Simulation summary

HgCd2S2Te [Imm2], +3% biaxial strain parallel to (010), zero out-of-plane strain by PBEsol (remark: without LO-TO splitting) -> highest optical phonon frequency at Γ 250 cm⁻¹
CuCNO [P6_3mc] by MACE-MPA-0 (machine-learned potential) (remark: without LO-TO splitting) -> highest optical phonon frequency at Γ 2342 cm⁻¹
MgSn4Se5 (magnesium tin selenide) [R-3m], ε_biax = +0.5% in the (0001) plane by r2SCAN (remark: without LO-TO splitting) -> highest optical phonon frequency at Γ 229 cm⁻¹
L12-ordered PtFe3, ε_biax = +1.2% in the (110) plane by MACE-MPA-0 (machine-learned potential) (remark: without LO-TO splitting) -> highest optical phonon frequency at Γ 212 cm⁻¹
Cd4SSe3 [Cm] by Stillinger-Weber (force field) (remark: without LO-TO splitting) -> highest optical phonon frequency at Γ 353 cm⁻¹
intermetallic YZrIn4 [F-43m] by r2SCAN (remark: without LO-TO splitting) -> highest optical phonon frequency at Γ 240 cm⁻¹
intermetallic HfZr2Ni [P4/mmm], in the unit cell of HfZr2Pd by HSE06 (remark: without LO-TO splitting) -> highest optical phonon frequency at Γ 167 cm⁻¹
BaYSe2F [P4/mmm], -3% biaxial strain in the (001) plane by PBEsol (remark: without LO-TO splitting) -> highest optical phonon frequency at Γ 418 cm⁻¹
intermetallic LaCo4Al3 [R-3m] by PET-OMat-S (machine-learned potential) (remark: without LO-TO splitting) -> highest optical phonon frequency at Γ 384 cm⁻¹
TaCu2Al [P4/mmm], on the lattice of TaRh2Al by HSE06 (remark: without LO-TO splitting) -> highest optical phonon frequency at Γ 270 cm⁻¹
YNi2GeAs [I4mm] by PBEsol (remark: without LO-TO splitting) -> highest optical phonon frequency at Γ 273 cm⁻¹
Cu3In2ScO6 (copper indium scandium oxide) [C2/m] by PBEsol (remark: without LO-TO splitting) -> highest optical phonon frequency at Γ 665 cm⁻¹
In2TlAl2Sb5 [Imm2], at 1.5 GPa by r2SCAN (remark: without LO-TO splitting) -> highest optical phonon frequency at Γ 319 cm⁻¹
intermetallic V3Mo2 [R-3m] by PBEsol (remark: without LO-TO splitting) -> highest optical phonon frequency at Γ 277 cm⁻¹
MgSc2GeO6 [P-3m1] by LDA+SOC (remark: without LO-TO splitting) -> highest optical phonon frequency at Γ 809 cm⁻¹
Y3Ag4InSe8 (yttrium silver indium selenide) [C2/m] by MACE-MPA-0 (machine-learned potential) (remark: without LO-TO splitting) -> highest optical phonon frequency at Γ 244 cm⁻¹